Simulation summary

Crystal  Symmetry  observed  Theory  Static dielectric constant ε$_{0}$
silicon(IV) oxide  P1, no. 1  SiO2 (amorphous): static permittivity = 3.9 (298 K)  r2SCAN+D3(BJ)-ATM  3